Simulation summary

MS2 run on Zr₂CO [#123] (remark: doubtful: the cell and its end members may not have kept one structure) finished: mixing enthalpy with respect to Fm-3m ZrC and Fm-3m ZrO = -130.9 meV/atom
HISS+SOC run on Zr₄CO₃ [#221] (remark: doubtful: the cell and its end members may not have kept one structure) finished: mixing enthalpy with respect to Fm-3m ZrC and Fm-3m ZrO = -110.9 meV/atom